orthorhombic In$_{2}$AlBSb$_{4}$ (Amm2, orthorhombic) / TPSS / formation enthalpy: 0.2 eV/atom
hexagonal VNi$_{7}$ (P$\bar{6}$m2, hexagonal) / DFT-LDA / formation enthalpy: -0.1 eV/atom
ScTaP2 (P4/mmm) / GGA-PBEsol / formation enthalpy: -1.0 eV/atom
trigonal InCuGaF$_{6}$ (P312, trigonal) / GGA-PBEsol / formation enthalpy: -2.0 eV/atom
tetragonal CsCuBr$_{3}$ (cesium copper tribromide) (I4/mmm, tetragonal) / SCAN (remark: doubtful: it includes the strain energy of another functional's geometry) / formation enthalpy: -1.2 eV/atom
triclinic ordered Hf$_{0.5}$Zr$_{0.5}$MoO$_{5}$ (P$\bar{1}$, triclinic) / GGA-PBEsol / formation enthalpy: -2.6 eV/atom
Ti2CoPd3Ge3 (Amm2) / r²SCAN (remark: doubtful: it includes the strain energy of another functional's geometry) / formation enthalpy: -0.5 eV/atom
orthorhombic HfVNi$_{4}$ (Pmmn, orthorhombic) / vdW-DF-cx (remark: doubtful: it includes the strain energy of another functional's geometry) / formation enthalpy: -0.3 eV/atom
monoclinic SnSb$_{2}$O$_{6}$ (C2/c, monoclinic) / r²SCAN / formation enthalpy: -1.5 eV/atom
MgTi3Cu4 (R-3m) / AM05 (remark: doubtful: it includes the strain energy of another functional's geometry) / formation enthalpy: 0.0 eV/atom
TaCoIr (P63/mmc) / r²SCAN / formation enthalpy: -0.4 eV/atom
orthorhombic Cd$_{3}$SnS$_{3}$Te (Amm2, orthorhombic) / GGA-PBEsol / formation enthalpy: -0.4 eV/atom